BeZn3Te4 (space group R3m), +6.75% shear strain between [1-100] and [0001]
functional: r2SCAN meta-GGA
lowest zone-centre optic mode frequency (negative when imaginary): 35.11 cm⁻¹
relative permittivity εr (electronic contribution, averaged over directions): 7.618
orientationally averaged refractive index in the long-wavelength limit: 2.760

YInSTe (space group R3m, rhombohedral)
functional: DFT-LDA
lowest zone-centre optic mode frequency (negative when imaginary): 62.28 cm⁻¹

W2GaC (space group R3m, rhombohedral)
functional: HSE06 hybrid DFT
lowest zone-centre optic mode frequency (negative when imaginary): 109.5 cm⁻¹

Hf3Si3N8 (space group R-3m, rhombohedral)
functional: r2SCAN meta-GGA
lowest zone-centre optic mode frequency (negative when imaginary): 121.5 cm⁻¹

orthorhombic SiS2 (space group Ibam), +1.5% uniaxial strain along [100]
functional: HSE06+D3
lowest zone-centre optic mode frequency (negative when imaginary): 59.01 cm⁻¹

Co2GeS4 (space group I-42m, tetragonal), fixed Mn2GeS4 cell
functional: PET-OMat-S (machine-learned potential)
remark: doubtful: it relaxed to a cell whose proportions differ from the given one's by over 8%
lowest zone-centre optic mode frequency (negative when imaginary): 100.7 cm⁻¹

SnSi5C6 (space group Pmm2)
functional: GFN1-xTB (tight binding)
lowest zone-centre optic mode frequency (negative when imaginary): 119.3 cm⁻¹

BeCd3S4 (space group P-43m, cubic)
functional: r2SCAN+D3(BJ)-ATM
lowest zone-centre optic mode frequency (negative when imaginary): 55.43 cm⁻¹
relative permittivity εr (electronic contribution, averaged over directions): 5.428
orientationally averaged refractive index in the long-wavelength limit: 2.330
optical anisotropy Δn (ne − no): 0.000

ScV2Al4 (space group I4/mmm, tetragonal)
functional: SevenNet-0 (machine-learned potential)
lowest zone-centre optic mode frequency (negative when imaginary): 95.37 cm⁻¹

Ti4PtZn (space group Cmmm), on the lattice of Hf4PtZn
functional: PET-OMAD-S (machine-learned potential)
lowest zone-centre optic mode frequency (negative when imaginary): -42.38 cm⁻¹

Ag7Si (space group Fm-3m, cubic)
functional: HSE06 hybrid DFT
lowest zone-centre optic mode frequency (negative when imaginary): 22.63 cm⁻¹

TiNbSi4C6 (space group Pmm2, orthorhombic)
functional: r2SCAN meta-GGA
lowest zone-centre optic mode frequency (negative when imaginary): 108.0 cm⁻¹

α-titanium (space group P6_3/mmc, hexagonal)
functional: DFT-LDA
lowest zone-centre optic mode frequency (negative when imaginary): 111.8 cm⁻¹

delafossite ScCuO2 (space group R-3m, rhombohedral)
functional: r2SCAN+D3(BJ)-ATM
lowest zone-centre optic mode frequency (negative when imaginary): 137.7 cm⁻¹
relative permittivity εr (electronic contribution, averaged over directions): 5.530
orientationally averaged refractive index in the long-wavelength limit: 2.352
optical anisotropy Δn (ne − no): -0.192

NbCoSi (space group F-43m, cubic)
functional: r2SCAN meta-GGA
lowest zone-centre optic mode frequency (negative when imaginary): 288.1 cm⁻¹
mean κ_lat (T = 300 K): 39.12 W m⁻¹ K⁻¹
average κL at 300 K (isotopically pure): 39.34 W m⁻¹ K⁻¹

ordered BBr0.5I2.5 (space group Pm, monoclinic), at 8 GPa
functional: r2SCAN+D3(BJ)
lowest zone-centre optic mode frequency (negative when imaginary): 56.16 cm⁻¹

ordered Ge0.25Si0.75 (space group I-42d, tetragonal), uniaxial strain ε = +3% along [100]
functional: DFT-LDA
lowest zone-centre optic mode frequency (negative when imaginary): 115.1 cm⁻¹

Co3N (space group P6322), +0.75% uniaxial strain along [0001]
functional: MACE-MPA-0 (machine-learned potential)
lowest zone-centre optic mode frequency (negative when imaginary): 109.1 cm⁻¹

Se5S3 (space group P1), at 6 GPa
functional: rVV10
lowest zone-centre optic mode frequency (negative when imaginary): 33.60 cm⁻¹

CaBiS3 (space group C2/m, monoclinic)
functional: r2SCAN meta-GGA
lowest zone-centre optic mode frequency (negative when imaginary): -44.01 cm⁻¹

Lu2CN2O2 (space group P-3m1, trigonal)
functional: r2SCAN meta-GGA
lowest zone-centre optic mode frequency (negative when imaginary): 93.87 cm⁻¹
relative permittivity εr (electronic contribution, averaged over directions): 3.916
orientationally averaged refractive index in the long-wavelength limit: 1.979
optical anisotropy Δn (ne − no): 0.297

CuSnBi (space group F-43m, cubic), at 3 GPa
functional: PET-OMAD-S (machine-learned potential)
lowest zone-centre optic mode frequency (negative when imaginary): 98.51 cm⁻¹

Al2PAs (space group Pmn21)
functional: GGA-PBEsol
lowest zone-centre optic mode frequency (negative when imaginary): 86.71 cm⁻¹

Cs2KMoBrF5 (space group I4mm), +3% biaxial strain in the (001) plane, other dimensions held
functional: GGA-PBEsol
lowest zone-centre optic mode frequency (negative when imaginary): 49.76 cm⁻¹

NaSrInF6 (space group P312, trigonal), fixed NaSrGaF6 cell
functional: GGA-PBEsol
lowest zone-centre optic mode frequency (negative when imaginary): 20.16 cm⁻¹

TaCu2 (space group I4/mmm)
functional: GGA-PBEsol
lowest zone-centre optic mode frequency (negative when imaginary): 141.7 cm⁻¹
phonon-limited resistivity along the c axis at 300 K: 23.01 micro-ohm cm

Hf2BC (space group Amm2)
functional: PET-MAD-S 1.6 (machine-learned potential)
lowest zone-centre optic mode frequency (negative when imaginary): 156.6 cm⁻¹

YNiAs (space group P63/mmc)
functional: DFT-LDA
lowest zone-centre optic mode frequency (negative when imaginary): 34.22 cm⁻¹

chromium(VI) fluoride (space group R-3, rhombohedral)
functional: rVV10
lowest zone-centre optic mode frequency (negative when imaginary): 89.43 cm⁻¹

LuFClI (space group R3m, rhombohedral), fixed LaFClI cell
functional: r2SCAN+D3(BJ)
lowest zone-centre optic mode frequency (negative when imaginary): 13.32 cm⁻¹

ordered Al0.2Ga0.8P0.8Sb0.2 (space group R3m, rhombohedral)
functional: GGA-PBEsol
lowest zone-centre optic mode frequency (negative when imaginary): 41.09 cm⁻¹
mean κ_lat (T = 300 K): 23.64 W m⁻¹ K⁻¹
κ_lat ⊥ c at 300 K: 30.21 W m⁻¹ K⁻¹
average κL at 300 K (isotopically pure): 24.48 W m⁻¹ K⁻¹

Mn6N (space group P-31m, trigonal)
functional: r2SCAN meta-GGA
lowest zone-centre optic mode frequency (negative when imaginary): 179.6 cm⁻¹